Calculated properties

Within r2SCAN, the interstitial O2 molecule in InGaZnO4 (amorphous, low density, 5.53 g/cm³) (located by a void, where at net charge 0 it sits as triplet molecular O2, one O free of metal bonds and the other forming a 2.38 Å Zn–O bond, electron chemical potential at the CBM, gaseous O2 as reference state) (remark: a learned potential made the glass; not checked against measurements, and a related check on crystals missed; without dispersion; one site in one model) is found to have a formation energy (charge 0) of 0.55 eV and a formation energy (charge -2) of 0.24 eV.
The Sn_Si–Si_i complex in diamond cubic Si (overall spin moment 0 μB when the defect charge is +2, 1 μB when it is +1) was studied in HSE06 (remark: one charge is never the lowest (negative U); such energies were too low in their lab check), where its vertical photoionization energy (electron release from charge +1) equals 0.69 eV and its vertical emission energy if radiative (hole capture at charge +1) equals 0.45 eV.
The coherent twin boundary on (111) in AlSb in F-43m (a rotation twin, with 2×10²⁰ free electrons per cm³) was studied in HSE06 on r²SCAN geometries (remark: not checked against measurements; the cell has little or no gap), where its fault energy equals 11.8 mJ/m².
HfNiGe in Pnma (r²SCAN meta-GGA geometry, axes labelled c, a, b from longest to shortest) was studied in r²SCAN + Boltzmann transport with a constant mean free path (remark: this method missed its lab check; the bands' parts of the mean Hall coefficient nearly cancel, so unequal scattering could change even its sign; so anisotropic that a polycrystal's value can lie far from the mean), where its ordinary weak-field Hall coefficient at 295 K (negative if electron-like) (field along a) equals -157 ×10⁻¹⁰ m³/C, its ordinary weak-field Hall coefficient at 295 K (negative if electron-like) (field along b) equals 3.21 ×10⁻¹⁰ m³/C, its ordinary weak-field Hall coefficient at 295 K (negative if electron-like) (field along c) equals 102 ×10⁻¹⁰ m³/C and its ordinary weak-field Hall coefficient at 295 K (negative if electron-like) (averaged over directions) equals -17.4 ×10⁻¹⁰ m³/C.
Within r²SCAN on r²SCAN+rVV10 geometries, a free-standing (-201) film of 4 cation layers cut from θ (C2/m) Al2O3 (indexed on a 11.8 × 2.9 × 5.6 Å cell, bare) (remark: not checked against measurements; the film left that phase as it relaxed, and what it became depends on the search) is found to have an excess energy per surface area (mean of both faces, relative to the crystal) of 1.463 J/m², an energy relative to the bulk α (corundum, R-3c) phase of 523.9 meV per cation and a magnitude of the difference between its faces' vacuum levels of 0.00 eV.
Within r2SCAN, interfacial H at coincident Rh(111)/w-AlN(000-1) (N-terminated) (1 solute per 0.75 nm², 4:3 surface unit cell match, twist angle 30°, AlN strain -0.1% and -0.1%) (remark: this method missed its lab check; an idealized interface, with no sites tried inside the AlN; includes a transfer of charge that parted faces wouldn't have) is found to have a Rice-Wang change in the work of separation per solute atom (negative if embrittling) (solute on the AlN fracture surface) of -2.67 eV and a change in the work of separation per area (solute on the AlN fracture surface) of -0.57 J/m².
gaseous PdBr2 (name: palladium dibromide) was studied in PBE0-D3(BJ)//ωB97X-D3(BJ) (remark: not checked against measurements), where its vertical ionization energy equals 9.56 eV, its adiabatic ionization energy (the cation is rearranged) equals 9.24 eV, its vertical electron affinity equals 2.88 eV, its adiabatic electron affinity equals 4.09 eV and its anion vertical detachment energy equals 4.10 eV.
Ru(OH)(a) → RuO(a) + H(a) on the Ru(0001) facet was studied in optB88-vdW//rev-vdW-DF2 (remark: the same calculation in rev-vdW-DF2 missed its lab check), where its activation barrier from the adsorbed reactant equals 1.34 eV.
Within RPBE//rev-vdW-DF2, MoOBr4(a) → MoOBr3(a) + Br(a) on the Mo(321) facet (remark: the top lies below the separated reactants or products) is found to have an activation barrier from the adsorbed reactant of -0.01 eV and an energy of the transition state relative to the gas-phase reactant of -4.46 eV.
Within HSE06 (relaxed in HSE06), an O vacancy in amorphous In-Zn oxide (In:Zn = 1:1) (remark: a learned potential made the glass; probably too shallow; leaves out levels buried in the valence band; some of its traps are shallow in r2SCAN, and may ionise in a larger cell) is found to have a standard deviation over sites of the filled Kohn-Sham defect level (charge 0) of 0.30 eV.
a single Rh adatom at an A-type step on Rh(111) with Ta in every other edge site was studied in RPBE (remark: the added element's arrangement is assumed), where its energy at the step's foot relative to the terrace equals -1.367 eV.
the gas-phase dissociative ionization e⁻ + SMe → H2CS + H⁺ + 2 e⁻ (parent molecule: methanethiyl radical) was studied in PBE0-D3(BJ)//ωB97X-D3(BJ) (remark: not checked against measurements), where its thermochemical threshold energy at 0 K equals 15.96 eV.
gaseous Nb(O)Me (name: methyloxoniobium) was studied in CCSD(T)//ωB97X-D3(BJ) (remark: not checked against measurements), where its vertical ionization energy equals 7.33 eV, its adiabatic ionization energy equals 7.31 eV and its vertical electron affinity equals 1.04 eV.
Within ωB97M-V//ωB97X-D3(BJ), gaseous ZnMe(SMe) (name: (methanethiolato)(methyl)zinc) (remark: the ion is at best metastable) is found to have a Zn 4s share of the extra electron's orbital in the relaxed anion of 42 %, a C 2p share of the extra electron's orbital in the relaxed anion of 10 %, a S 3p share of the extra electron's orbital in the relaxed anion of 7 %, a C 2s share of the extra electron's orbital in the relaxed anion of 4 %, a share of the extra electron's orbital in the relaxed anion that lies outside the free atoms' occupied shells of 32 % and a root-mean-square radius of the extra electron's orbital in the relaxed anion of 2.4 Å.
Within PBE0-D3(BJ)//ωB97X-D3(BJ), the gas-phase reaction Si(CH3)3(OCH3) + SiH(NH2)3 → SiH(CH3)3 + Si(NH2)3(OCH3) (second reactant: a molecular model of a hydride on nitride; surface modeled: silicon nitride) (remark: not checked against measurements) is found to have an activation enthalpy at 298 K (from separated reactants, singlet path) of 97.9 kJ/mol.
Within PBE0-D3(BJ)//ωB97X-D3(BJ), the gas-phase dissociation CH2FCH=CH2 → C2H3 + CH2F (parent molecule: 3-fluoropropene) (remark: not checked against measurements) is found to have a bond dissociation energy at 0 K of 4.22 eV.